Computed values

With r²SCAN, we obtain for MoW5Nb4 in #123 an electrons per atom (filled shells, Nb 4d) of 4.3, a band centre from the Fermi level (filled shells, Nb 4d) of -2.21 eV, an electrons per atom (filled shells, W 5d) of 4.9, a band centre from the Fermi level (filled shells, W 5d) of -2.19 eV, an electrons per atom (filled shells, Mo 4d) of 5.2 and a band centre from the Fermi level (filled shells, Mo 4d) of -2.70 eV.
Calculations on PtAsO4 in #109 with r²SCAN yield an electrons per atom (filled shells, Pt 5d) of 7.7, a band centre from the Fermi level (filled shells, Pt 5d) of -4.75 eV, an electrons per atom (filled shells, As 4s) of 1.1, a band centre from the Fermi level (filled shells, As 4s) of -10.16 eV, an electrons per atom (filled shells, As 4p) of 1.3 and a band centre from the Fermi level (filled shells, As 4p) of -7.75 eV.
Calculations on Pu3GeC in #194 with r²SCAN yield an electrons per atom (filled shells, Pu 6d) of 2.1, an electrons per atom (filled shells, Pu 5f) of 5.3, a band centre from the Fermi level (filled shells, Pu 5f) of -1.31 eV, an electrons per atom (filled shells, Ge 4s) of 1.2, a band centre from the Fermi level (filled shells, Ge 4s) of -8.09 eV and an electrons per atom (filled shells, Ge 4p) of 2.6.
With r²SCAN, we obtain for CuK2CsF6 in #14 an electrons per atom (filled shells, Cs 5p) of 5.9, a band centre from the valence band top (filled shells, Cs 5p) of -5.47 eV, an electrons per atom (filled shells, K 3p) of 6.0, a band centre from the valence band top (filled shells, K 3p) of -10.22 eV, an electrons per atom (filled shells, Cu 3d) of 8.7 and a band centre from the valence band top (filled shells, Cu 3d) of -2.96 eV.
With r2SCAN+U, we obtain for Cr2Mn3Ge3O12 garnet an electrons per atom (filled shells, Ge 4p) of 1.0, a band centre from the valence band top (filled shells, Ge 4p) of -5.47 eV, an electrons per atom (filled shells, O 2p) of 5.1 and a band centre from the valence band top (filled shells, O 2p) of -3.89 eV.
Calculations on La2IrGe2 in C2/m with r²SCAN yield an electrons per atom (filled shells, Ge 4s) of 1.4, a band centre from the Fermi level (filled shells, Ge 4s) of -8.50 eV, an electrons per atom (filled shells, Ge 4p) of 2.9 and a band centre from the Fermi level (filled shells, Ge 4p) of -2.48 eV.
Calculations on AgCs2F3 in #15 with r²SCAN yield an electrons per atom (filled shells, Cs 5p) of 5.9, a band centre from the valence band top (filled shells, Cs 5p) of -6.75 eV, an electrons per atom (filled shells, Ag 4d) of 9.9, a band centre from the valence band top (filled shells, Ag 4d) of -1.48 eV, an electrons per atom (filled shells, F 2p) of 5.8 and a band centre from the valence band top (filled shells, F 2p) of -2.50 eV.
With r²SCAN, we obtain for GaCo2La in #51 an electrons per atom (filled shells, Ga 4s) of 1.3, a band centre from the Fermi level (filled shells, Ga 4s) of -6.54 eV, an electrons per atom (filled shells, Ga 4p) of 2.3 and a band centre from the Fermi level (filled shells, Ga 4p) of -2.32 eV.
With r²SCAN, we obtain for Ga2Pt9Rh in #123 an electrons per atom (filled shells, Ga 4p) of 2.1 and a band centre from the Fermi level (filled shells, Ga 4p) of -5.11 eV.
With r2SCAN+rVV10, we obtain for C12H22BN in P21 an electrons per atom (filled shells, C 2p) of 3.0, a band centre from the valence band top (filled shells, C 2p) of -3.59 eV, an electrons per atom (filled shells, H 1s) of 0.8, a band centre from the valence band top (filled shells, H 1s) of -3.76 eV, an electrons per atom (filled shells, B 2p) of 2.5 and a band centre from the valence band top (filled shells, B 2p) of -0.77 eV.
Calculations on PtSb2 in #58 with r²SCAN yield an electrons per atom (filled shells, Pt 5d) of 8.9, a band centre from the Fermi level (filled shells, Pt 5d) of -4.35 eV, an electrons per atom (filled shells, Sb 5s) of 1.7, a band centre from the Fermi level (filled shells, Sb 5s) of -9.79 eV, an electrons per atom (filled shells, Sb 5p) of 3.3 and a band centre from the Fermi level (filled shells, Sb 5p) of -3.68 eV.
Calculations on half-Heusler IrZrSb with r²SCAN yield an electrons per atom (filled shells, Sb 5p) of 3.5 and a band centre from the valence band top (filled shells, Sb 5p) of -3.48 eV.